Task: estimate the DFT-PBEsol result for the band of the rock of CH3 bonded to Si (the 2nd highest in wavenumber of 3 such; 2 modes per cell) at the reacting site after the step N-H* + SiMe3(NMe2) → N-SiMe3* + HNMe2 on dimerized Si(100)-(2×1) slab with one Si–NH2 and one Si–H bond per dimer (all Si–NH2 on the same side of the row) (1.2 nm² supercell) (remark: not checked against measurements; the product may have lower forms).
Answer: IR band intensity per simulation cell (electric field along the surface normal) 6.0 km/mol

Task: estimate the r2SCAN+rVV10 result for the band of the O-H stretch of OH bonded to Si (2 modes per cell) at the reacting site before the step O-H* + GaMe3 → O-GaMe2* + CH4 on SiO2(101) (α-cristobalite, 4.9 single silanols/nm²) (1.6 nm² supercell) (remark: not checked against measurements).
Answer: IR band intensity per simulation cell (electric field along the surface normal) 8.9 km/mol

Q: What does DFT-PBEsol give for the band of the antisymmetric C-H stretch of CH3 bonded to N (2 modes per cell) at the reacting site after the step N-H* + SiMe2(NMe2)2 → N-SiMe2(NMe2)* + HNMe2 on β-Si3N4(0001) with 6.0 NH2 and 6.0 NH per nm² (1.5 nm² cell) (remark: not checked against measurements; the product may have lower forms; rough, from few k-points)?
A: The total in-plane IR intensity per cell (both components added) is 22 km/mol.

Q: What does rev-vdW-DF2 give for the band of the Mo-Cl stretch of Cl bonded to Mo (mixed with the skeletal bend at Mo bonded to Cl, Ge and two O; one mode per cell) at the reacting site after the step Ge-H* + MoO2Cl2 → Ge-MoO2Cl* + HCl on Ge(100)-(2×1), with one H on each dimer atom (1.3 nm² cell) (remark: not checked against measurements; the product may have lower forms)?
A: The IR band intensity per simulation cell (electric field along the surface normal) is 8.7 km/mol.

Task: estimate the r2SCAN+rVV10 result for the band of the Hf-F stretch of F bonded to Hf (6 modes per cell) on fluorinated monoclinic HfO2(-111), with 18.3 F per nm² (1.3 nm² supercell) (remark: not checked against measurements).
Answer: IR band intensity per simulation cell (electric field along the surface normal) 230 km/mol

Q: What does r2SCAN+rVV10 give for the band of the O-H stretch of OH bonded to two Al and Hf (one mode per cell) at the reacting site after the step O-H* + Hf(OMe)4 → O-Hf(OMe)3* + MeOH on hydroxylated α-Al2O3(0001) with a bridging OH density of 15.3 nm⁻² (1.4 nm² supercell) (remark: not checked against measurements; the product may have lower forms)?
A: The IR band intensity per simulation cell (electric field along the surface normal) is 3.5 km/mol.

Task: estimate the rev-vdW-DF2 result for the band of the antisymmetric C-H stretch of CH3 bonded to three Ru (one mode per cell) at the reacting site before the step Me* + H* → CH4 (earlier: CH4 dissociates at a bond to H) on uncovered (0001) face of ruthenium (1.0 nm² supercell) (remark: not checked against measurements).
Answer: IR band intensity per simulation cell (electric field along the surface normal) 0.7 km/mol

Q: What does rev-vdW-DF2 give for the band of the bend of SiH bonded to three C (8 modes per cell) at the reacting site after the step Si-H* + HfCl4 → Si-HfCl3* + HCl on 4H-SiC(0001), with one H on each top Si atom (1.0 nm² cell) (remark: not checked against measurements; the product may have lower forms; less sure, as it couples to atoms that were held)?
A: The IR band intensity per simulation cell (electric field along the surface normal) is 17 km/mol.